bare RuAl(110), surface Ru atom (bonded to 6 Al and 4 Ru, and to Cl and W of the adsorbate; 0.2 Å above the adsorbate-free surface's top heavy atom; one of 2 alike) beside reacted WOCl4 (split into Cl3OW (on Al and Ru) and Cl (on Al and Ru)), coverage 1.00 per nm² | r2SCAN ΔSCF on r2SCAN+rVV10 geometries (remark: its lab check passed, but had no case like this; other products may be lower) | ΔEB(Ru 3d5/2) relative to the substrate line: 0.51 eV | Ru 3d5/2 initial-state shift vs. the substrate line: 0.53 eV | core-hole screening contribution to the Ru 3d5/2 BE shift relative to the substrate signal: -0.02 eV